According to DFT (PBEsol), Sb on the Sc site in ScZrS [P4/nmm] (1 out of 8) has a substitutional energy of 1.76 eV.
According to MVS, InCrO2 [R-3m] has a total magnetic moment per atom of 0.75 μB per atom.
At the DFT (r2SCAN) level, a neutral P vacancy (site 7 of 7) in Ga8P7As [Cm] (relative to the pure elements, supercell of 32 atoms) shows a formation enthalpy of 3.79 eV.
According to r²SCAN+rVV10, a (010)-oriented surface of Fe3Pt2Ni [C2/m] (7.9 Å slab) has a total magnetic moment per atom of 1.80 μB per atom.
At the hybrid DFT (HSE06) level, a (001)-oriented surface of Sc6FeZn5 [Immm] (20.6 Å slab) shows a calculated band gap E_g of 0.00 eV.
At the N12 level, CaLa2Ni4Ga2 [C2/m] shows a density of states within about 0.4 eV of the Fermi energy of 0.684 states/eV per atom.
According to PET-OMat-S (machine-learned potential), Au2Ag7 [P-62m] has a volume of 18.0 Å^3/atom.
At the DFT-LDA level, a (010)-oriented surface of CaTi2N3 [Immm] (4.1 Å slab) (remark: doubtful: it includes the strain energy of another functional's geometry) shows a specific surface energy of 1.67 J m-2.